Pb3HfSn2O9 (P4/mmm), at 10 GPa by DFT-PBE => average volume per atom 13.4 Å3/atom
In2AlPAs2 (P3m1) by PET-OMAD-S (machine-learned potential) => C44 25.44 GPa
ordered SrHf0.5Zr0.5O3 (I4/m) by DFT (r2SCAN) (remark: doubtful) => hole effective mass mh* harmonically averaged over directions 2.215 m_e
ordered Sn0.5Ge0.5 (C2/m), +2.25% biaxial strain in the (001) plane, other dimensions held by DFT-PBEsol (remark: without LO-TO splitting) => highest phonon wavenumber at q = 0 (without LO–TO splitting) 153 cm⁻¹
AlB3N4 (P-6m2) by r2SCAN+rVV10 => calculated band gap Eg 3.94 eV
WCu5 (P6322) by rSCAN => calculated band gap Eg 0.00 eV
SnPdSe4 (P2/m) by vdW-DF (remark: doubtful: it relaxed to a cell whose proportions differ from the given one's by over 8%) => average volume per atom 26.8 Å3/atom
ZrSeTe (P3m1) by DFT (LDA) => calculated band gap Eg 0.00 eV
K4PtPdF12 (R-3m) by SCAN => electron band mass 4.06 m_e
PrBi2O4I (P4/mmm), at 8 GPa by PBE+U => calculated band gap Eg 0.50 eV
LiNi3Cu3Sn (Amm2), -2.4% biaxial strain in the (100) plane by DFT (LDA) => average volume per atom 11.4 Å3/atom
PdCdSi (Fmmm), at 3 GPa by DFT-PBEsol => average volume per atom 16.3 Å3/atom